Simulation summary

| crystal | symmetry | functional | result |
|---|---|---|---|
| cubic BaFeGa3 | Pm-3m, no. 221 | r²SCAN | Ba 5d partial density of states at the Fermi level per eV per Ba atom 0.57; Fe 3d partial density of states at the Fermi level per eV per Fe atom 0.50; Ga 4s partial density of states at the Fermi level per eV per Ga atom 0.007; Ga 4p partial density of states at the Fermi level per eV per Ga atom 0.18 |
| monoclinic Hf3N6YZr2 | C2/m, no. 12 | r²SCAN | Y 4d partial density of states at the Fermi level per eV per Y atom 0.31; Hf 5d partial density of states at the Fermi level per eV per Hf atom 0.35; Zr 4d partial density of states at the Fermi level per eV per Zr atom 0.60; N 2p partial density of states at the Fermi level per eV per N atom 0.085 |
| triclinic Se4TeV | P-1, no. 2 | r2SCAN+rVV10 | V 3d partial density of states at the Fermi level per eV per V atom 0.27; Te 5s partial density of states at the Fermi level per eV per Te atom 0.005; Te 5p partial density of states at the Fermi level per eV per Te atom 0.41; Se 4p partial density of states at the Fermi level per eV per Se atom 0.13 |
| orthorhombic Ga5P3Te3 | Pmm2, no. 25 | r2SCAN+rVV10 | Ga 4s partial density of states at the Fermi level per eV per Ga atom 0.007; Ga 4p partial density of states at the Fermi level per eV per Ga atom 0.002; P 3p partial density of states at the Fermi level per eV per P atom 0.005; Te 5s partial density of states at the Fermi level per eV per Te atom 0.00; Te 5p partial density of states at the Fermi level per eV per Te atom 0.065 |
| Ca4Zn2N | I41/amd | r²SCAN | Ca 3d partial density of states at the Fermi level per eV per Ca atom 0.45; Zn 3d partial density of states at the Fermi level per eV per Zn atom 0.004; N 2p partial density of states at the Fermi level per eV per N atom 0.054 |
| Y2NiSb | Pnma | r²SCAN | Y 4d partial density of states at the Fermi level per eV per Y atom 0.94; Ni 3d partial density of states at the Fermi level per eV per Ni atom 0.51; Sb 5s partial density of states at the Fermi level per eV per Sb atom 0.016; Sb 5p partial density of states at the Fermi level per eV per Sb atom 0.17 |
| rhombohedral CaSe8Ti4 | R-3m, no. 166 | r²SCAN | Ca 3d partial density of states at the Fermi level per eV per Ca atom 0.060; Ti 3d partial density of states at the Fermi level per eV per Ti atom 1.42; Se 4p partial density of states at the Fermi level per eV per Se atom 0.098 |
| monoclinic Al2NbV8 | C2/m, no. 12 | r²SCAN | Nb 4d partial density of states at the Fermi level per eV per Nb atom 0.64; V 3d partial density of states at the Fermi level per eV per V atom 0.95; Al 3p partial density of states at the Fermi level per eV per Al atom 0.21 |
| cubic Al18Mg3Ta2 | Fd-3m, no. 227 | r²SCAN | Ta 5d partial density of states at the Fermi level per eV per Ta atom 0.52; Al 3p partial density of states at the Fermi level per eV per Al atom 0.23 |
| trigonal CoCuSn2Zr2 | P3m1, no. 156 | r²SCAN | Zr 4d partial density of states at the Fermi level per eV per Zr atom 0.11; Co 3d partial density of states at the Fermi level per eV per Co atom 0.15; Cu 3d partial density of states at the Fermi level per eV per Cu atom 0.013; Sn 5s partial density of states at the Fermi level per eV per Sn atom 0.001; Sn 5p partial density of states at the Fermi level per eV per Sn atom 0.024 |
| tetragonal In5RuY | P4/mmm, no. 123 | r²SCAN | Y 4d partial density of states at the Fermi level per eV per Y atom 0.45; Ru 4d partial density of states at the Fermi level per eV per Ru atom 0.83; In 5s partial density of states at the Fermi level per eV per In atom 0.031; In 5p partial density of states at the Fermi level per eV per In atom 0.23 |
| cubic Co6GaSc12 | Im-3, no. 204 | r²SCAN | Sc 3d partial density of states at the Fermi level per eV per Sc atom 0.60; Co 3d partial density of states at the Fermi level per eV per Co atom 0.49; Ga 4s partial density of states at the Fermi level per eV per Ga atom 0.004; Ga 4p partial density of states at the Fermi level per eV per Ga atom 0.29 |
| hexagonal Ba2CaZn6 | P6/mmm, no. 191 | r²SCAN | Ba 5d partial density of states at the Fermi level per eV per Ba atom 1.04; Ca 3d partial density of states at the Fermi level per eV per Ca atom 0.56; Zn 3d partial density of states at the Fermi level per eV per Zn atom 0.005 |
| Zr5Pd | Cmmm | r²SCAN | Zr 4d partial density of states at the Fermi level per eV per Zr atom 1.10; Pd 4d partial density of states at the Fermi level per eV per Pd atom 0.26 |
| InGa12Al6 | R-3m | r²SCAN | In 5s partial density of states at the Fermi level per eV per In atom 0.098; In 5p partial density of states at the Fermi level per eV per In atom 0.40; Ga 4s partial density of states at the Fermi level per eV per Ga atom 0.080; Ga 4p partial density of states at the Fermi level per eV per Ga atom 0.27; Al 3p partial density of states at the Fermi level per eV per Al atom 0.18 |
| tetragonal Al3CuPt4Sr2 | P-4m2, no. 115 | r²SCAN | Sr 4d partial density of states at the Fermi level per eV per Sr atom 0.33; Pt 5d partial density of states at the Fermi level per eV per Pt atom 0.26; Cu 3d partial density of states at the Fermi level per eV per Cu atom 0.12; Al 3p partial density of states at the Fermi level per eV per Al atom 0.45 |
| orthorhombic AuCaGaSr | Amm2, no. 38 | r²SCAN | Sr 4d partial density of states at the Fermi level per eV per Sr atom 0.76; Ca 3d partial density of states at the Fermi level per eV per Ca atom 0.63; Au 5d partial density of states at the Fermi level per eV per Au atom 0.087; Ga 4s partial density of states at the Fermi level per eV per Ga atom 0.028; Ga 4p partial density of states at the Fermi level per eV per Ga atom 1.11 |
| orthorhombic Ni3Zn5 | Cmmm, no. 65 | r²SCAN | Ni 3d partial density of states at the Fermi level per eV per Ni atom 0.59; Zn 3d partial density of states at the Fermi level per eV per Zn atom 0.009 |
| tetragonal Cu2RhZn5 | I4/mmm, no. 139 | r²SCAN | Rh 4d partial density of states at the Fermi level per eV per Rh atom 0.46; Cu 3d partial density of states at the Fermi level per eV per Cu atom 0.060; Zn 3d partial density of states at the Fermi level per eV per Zn atom 0.007 |
| Nb4CoRh5 | P-1 | r²SCAN | Nb 4d partial density of states at the Fermi level per eV per Nb atom 0.84; Co 3d partial density of states at the Fermi level per eV per Co atom 0.63; Rh 4d partial density of states at the Fermi level per eV per Rh atom 0.47 |
| rhombohedral Ca3Ni8Zn | R3m, no. 160 | r²SCAN | Ca 3d partial density of states at the Fermi level per eV per Ca atom 0.20; Ni 3d partial density of states at the Fermi level per eV per Ni atom 0.79; Zn 3d partial density of states at the Fermi level per eV per Zn atom 0.004 |
| tetragonal As2LaZn | P4/nmm, no. 129 | r²SCAN | La 5d partial density of states at the Fermi level per eV per La atom 0.52; La 4f partial density of states at the Fermi level per eV per La atom 0.12; Zn 3d partial density of states at the Fermi level per eV per Zn atom 0.006; As 4s partial density of states at the Fermi level per eV per As atom 0.017; As 4p partial density of states at the Fermi level per eV per As atom 0.14 |
| trigonal Al8MgY3 | P3m1, no. 156 | r²SCAN | Y 4d partial density of states at the Fermi level per eV per Y atom 0.96; Al 3p partial density of states at the Fermi level per eV per Al atom 0.33 |
| orthorhombic CuIn4PdSr2 | Amm2, no. 38 | r²SCAN | Sr 4d partial density of states at the Fermi level per eV per Sr atom 0.36; Pd 4d partial density of states at the Fermi level per eV per Pd atom 0.14; Cu 3d partial density of states at the Fermi level per eV per Cu atom 0.076; In 5s partial density of states at the Fermi level per eV per In atom 0.072; In 5p partial density of states at the Fermi level per eV per In atom 0.41 |